{"formula": "wurtzite-type AlN with lutetium substituted on 16.7% of the cation sites", "case": "stress-free, one quasi-random Al40Lu8N48 cell, uniform polarization reversal through the layered hexagonal structure", "xc": "DFT (r2SCAN)", "remark": "the same calculation in r2SCAN+rVV10 missed its lab check; real films switch at far lower fields", "intrinsic coercive field from the path's steepest slope (forward) [MV/cm]": 26.4, "intrinsic coercive field from the path's steepest slope (backward) [MV/cm]": 26.2}